rev-vdW-DF2 run on Me2S adsorbed on bare Cu(111), 1.14 intact molecules per nm² finished: minimum S-Cu distance between adsorbate S and surface Cu = 2.34 Å